Simulation summary

formula & space group & case & functional & remark & ¹¹⁵In isotropic hyperfine constant [MHz] & axial component of the ¹¹⁵In hyperfine tensor, (A∥ − a$_{iso}$)/2 [MHz] \\
\hline
bixbyite indium sesquioxide & Ia-3, No. 206 & C$_{O}$, charge +3, spin 1/2, about C1 symmetry, nucleus: In with 6 O at 2.13 to 2.20 Å, 6.4 Å from the atom with the most spin & DD-PBE0 on HSE06 geometries & this charge is never the stable one; the isotropic part lacks core polarization & 67.3 & 2.02 \\